Calculated properties

stack of amorphous HfO2 and amorphous SiO2 between TiN(001) electrodes with 1.7 more O per nm², interface 2 (with the amorphous SiO2) | DFT-r2SCAN (remark: one small model of the interface) | Ti–O bond density at the electrode/oxide interface 6.9 per nm² | average Ti-O bond length at the electrode/oxide interface, from electrode to oxide 1.93 Å
a stack of monoclinic HfO2(001) between Ti3AlC(001) electrodes, interface 2 | DFT-r2SCAN (remark: one small model of the interface) | Ti–O bond density at the electrode/oxide interface 6.0 per nm² | average Ti-O bond length at the electrode/oxide interface, from electrode to oxide 2.11 Å